Simulation summary

CuCl2, sheet, -1.2% uniaxial strain in its plane, at right angles to a shortest lattice vector by r²SCAN -> EA 6.30 eV
CdMg2ZnTe4 (space group Pmm2) by PBEsol -> electron effective mass m* 0.12 mₑ
InBPSb (space group P3m1) by BEEF-vdW -> C33 182.9 GPa, C44 31.67 GPa, Poisson's ratio (Voigt–Reuss–Hill average) 0.231, theoretical Vickers hardness (Hv, empirical model) 6.625 GPa, vL (polycrystal) 4.947 km s⁻¹, aggregate shear-wave velocity VS 2.925 km s⁻¹
SmNiRuGe2 (space group I-4m2), under 1.5 GPa pressure by PBEsol -> net spin moment 1.16 Bohr magnetons per atom
FeTeCl7 (space group P1) by LDA -> net spin moment 0.56 Bohr magnetons per atom
Ba2LaTaO6 (space group R-3), +0.75% uniaxial strain along [1-100] by GW (G0W0@PBE) (remark: doubtful: the cells may differ in a second way, such as a distortion that only some of them made, so their differences needn't come from the stated change) -> computed electronic band gap 4.96 eV
A15 iron by PET-OMat-S (machine-learned potential) -> bulk modulus B0 116 GPa; vs lab value: Fe (phase not stated): bulk modulus = 168 GPa (single crystal, 77 K, from single-crystal elastic constants)
WAlS4 (space group C2/m) by PET-MAD-S 1.6 (machine-learned potential) -> atomic volume 18.9 Å^3/atom